Calculated properties

According to r2SCAN, Y6NiRh5 in Cmmm has a formation energy per atom of -0.78 eV/atom.

According to r2SCAN+rVV10, K2CdZn2Te4 in C2/m has a formation energy per atom of -0.78 eV/atom.

At the r2SCAN level, the scandium nickel antimonide ScNi2Sb2 in P4/nmm shows a formation energy per atom of -0.41 eV/atom.

At the r2SCAN level, the lithium yttrium platinum germanide LiYPtGe in F-43m shows a formation energy per atom of -0.89 eV/atom.

According to r2SCAN+rVV10, CsCa2Br5 in Immm has a formation energy per atom of -2.25 eV/atom.

According to r2SCAN+rVV10, the Ca-Bi compound CaBi4 in C2/c has a formation energy per atom of -0.31 eV/atom.

At the r2SCAN+rVV10 level, the Rh-Bi compound Rh3Bi14 in Fddd shows a formation energy per atom of -0.09 eV/atom.

At the r2SCAN+rVV10 level, CsAgCmSe3 in Cmcm shows a formation energy per atom of -1.29 eV/atom.